{"compound": "intermetallic MgSr2Al7", "space_group": "P-4m2, #115", "system": "on the lattice of MgLa2Al7", "method": "GGA-PBEsol", "remark": "doubtful", "density of states within about 0.2 eV of the Fermi level [states/eV per atom]": 0.254}